bare (1-102) surface of α-Al2O3, ordered monolayer of the thiol C12H26S (R-SH → RS* + H*, R = dodecyl, H* on a surface anion), molecular coverage 2.74 nm⁻², 2 per periodic cell by rev-vdW-DF2 -> number of tail bonds in the gauche conformation 0 per cell, average number of molecule–surface bonds 1 per molecule, mean bonding distance between sulfur in the molecule and aluminum in the surface 2.31 angstrom
m-HfO2(-111) (hydroxylated, terminal OH 2.3/nm², bridging OH 2.3/nm²), ordered monolayer of the aminosilane C8H21NSi (O-H* + R-SiMe2(NMe2) → O-SiMe2R* + HNMe2, R = butyl), molecular coverage 2.29 nm⁻², 1 per periodic cell by rev-vdW-DF2 -> number of tail bonds in the gauche conformation 0 per cell, average number of molecule–surface bonds 1 per molecule, Si_ads–O_surf bond distance 1.66 angstrom
clean Pt(111), ordered monolayer of the phosphonic acid C12H24F3O3P (R-PO(OH)2 → RPO3H* + ½ H2, R = 12,12,12-trifluorododecyl), molecular coverage 5 nm⁻², 1 per periodic cell by rev-vdW-DF2 (remark: includes a rearrangement of the surface) -> number of tail bonds in the gauche conformation 0 per cell, average number of molecule–surface bonds 2 per molecule, mean bonding distance between oxygen in the molecule and platinum in the surface 2.17 angstrom
bare tetragonal W2N(001), of the β-Mo2N type, ordered monolayer of the amine C18H39N (R-NH2 → RNH2*, R = octadecyl), molecular coverage 3.64 nm⁻², 2 per periodic cell by rev-vdW-DF2 -> number of tail bonds in the gauche conformation 0 per cell, average number of molecule–surface bonds 1 per molecule, mean bonding distance between nitrogen in the molecule and tungsten in the surface 2.26 angstrom
clean Cu(110), ordered monolayer of the thiol C12H26S (R-SH → RS* + ½ H2, R = dodecyl), molecular coverage 5.58 nm⁻², 1 per periodic cell by rev-vdW-DF2 (remark: without the metal adatoms that real thiolates bind) -> number of tail bonds in the gauche conformation 0 per cell, average number of molecule–surface bonds 2 per molecule, mean bonding distance between sulfur in the molecule and copper in the surface 2.24 angstrom
clean Ta(110), ordered monolayer of the amine C4H11N (R-NH2 → RNH2*, R = butyl), molecular coverage 3.72 nm⁻², 2 per periodic cell by rev-vdW-DF2 -> number of tail bonds in the gauche conformation 0 per cell, average number of molecule–surface bonds 1 per molecule, mean bonding distance between nitrogen in the molecule and tantalum in the surface 2.33 angstrom
bare RuO2(110), ordered monolayer of the carboxylic acid C13H26O2 (R-COOH → RCOO* + H*, R = dodecyl, H* on a surface anion), 2.55 molecules per nm², 1 per cell by rev-vdW-DF2 (remark: r2SCAN+rVV10's magnetism here may be an artefact; without spin, though the layer may be magnetic) -> number of tail bonds in the gauche conformation 1 per cell, average number of molecule–surface bonds 2 per molecule, mean bonding distance between oxygen in the molecule and ruthenium in the surface 2.09 angstrom
clean TiO2 anatase (101), ordered monolayer of the thiol C11H25NS (R-SH → RS* + H*, R = 11-aminoundecyl, H* on a surface anion), molecular coverage 2.58 nm⁻², 1 per periodic cell by rev-vdW-DF2 (remark: protons moved, so the layer isn't quite the equation's product) -> number of tail bonds in the gauche conformation 0 per cell, average number of molecule–surface bonds 1 per molecule, S_ads–Ti_surf bond distance 2.70 angstrom
bare Ru(10-10), ordered monolayer of the amine C4H11N (R-NH2 → RNH2*, R = butyl), 3.49 molecules per nm², 2 per cell by rev-vdW-DF2 -> number of tail bonds in the gauche conformation 0 per cell, average number of molecule–surface bonds 1 per molecule, mean bonding distance between nitrogen in the molecule and ruthenium in the surface 2.21 angstrom
clean Co(0001), ordered monolayer of the carboxylic acid C13H23F3O2 (R-COOH → RCOO* + ½ H2, R = 12,12,12-trifluorododecyl), molecular coverage 3.17 nm⁻², 1 per periodic cell by rev-vdW-DF2 -> number of tail bonds in the gauche conformation 0 per cell, average number of molecule–surface bonds 2 per molecule, mean bonding distance between oxygen in the molecule and cobalt in the surface 1.98 angstrom
bare β-Ga2O3(010), ordered monolayer of the thiol C12H26S (R-SH → RS* + H*, R = dodecyl, H* on a surface anion), 1.46 molecules per nm², 1 per cell by rev-vdW-DF2 -> number of tail bonds in the gauche conformation 0 per cell, average number of molecule–surface bonds 2 per molecule, mean bonding distance between sulfur in the molecule and gallium in the surface 2.38 angstrom
clean TiN(100) surface, ordered monolayer of the amine C10H6F17N (R-NH2 → RNH2*, R = 1H,1H,2H,2H-perfluorodecyl), molecular coverage 3.74 nm⁻², 2 per periodic cell by rev-vdW-DF2 -> number of tail bonds in the gauche conformation 1 per cell, average number of molecule–surface bonds 1 per molecule, mean bonding distance between nitrogen in the molecule and titanium in the surface 2.31 angstrom
bare Ti(0001), ordered monolayer of the thiol C18H38S (R-SH → RS* + ½ H2, R = octadecyl), 3.85 molecules per nm², 2 per cell by rev-vdW-DF2 (remark: r2SCAN+rVV10's magnetism here may be an artefact; without spin, though the layer may be magnetic) -> number of tail bonds in the gauche conformation 0 per cell, average number of molecule–surface bonds 4 per molecule, mean bonding distance between sulfur in the molecule and titanium in the surface 2.53 angstrom
clean MgO(100) surface, ordered monolayer of the sulfonic acid C8H18O3S (R-SO3H → RSO3* + H*, R = octyl, H* on a surface anion), molecular coverage 3.79 nm⁻², 1 per periodic cell by rev-vdW-DF2 -> number of tail bonds in the gauche conformation 0 per cell, average number of molecule–surface bonds 2 per molecule, mean bonding distance between oxygen in the molecule and magnesium in the surface 2.08 angstrom
clean GaN(10-10) surface, ordered monolayer of the phosphonic acid C12H24F3O3P (R-PO(OH)2 → RPO3H* + H*, R = 12,12,12-trifluorododecyl, H* on a surface anion), molecular coverage 4.06 nm⁻², 2 per periodic cell by rev-vdW-DF2 (remark: protons moved, so the layer isn't quite the equation's product) -> number of tail bonds in the gauche conformation 0 per cell, average number of molecule–surface bonds 1.5 per molecule, mean bonding distance between oxygen in the molecule and gallium in the surface 1.86 angstrom
clean Nb(110), ordered monolayer of the thiol C12H26S (R-SH → RS* + ½ H2, R = dodecyl), molecular coverage 4.34 nm⁻², 1 per periodic cell by rev-vdW-DF2 -> number of tail bonds in the gauche conformation 0 per cell, average number of molecule–surface bonds 4 per molecule, mean bonding distance between sulfur in the molecule and niobium in the surface 2.59 angstrom
Si(111), with one OH on each top Si atom, ordered monolayer of the aminosilane C12H29NSi (O-H* + R-SiMe2(NMe2) → O-SiMe2R* + HNMe2, R = octyl), molecular coverage 3.13 nm⁻², 2 per periodic cell by rev-vdW-DF2 (remark: includes a rearrangement of the surface) -> number of tail bonds in the gauche conformation 0 per cell, average number of molecule–surface bonds 1 per molecule, mean bonding distance between silicon in the molecule and oxygen in the surface 1.67 angstrom